First-principles data

Pb2Si6C7Ge [P3m1, No. 156], (0001)-plane biaxial strain: -2.4%
functional: GFN1-xTB (tight binding)
V/N: 14 Å³ per atom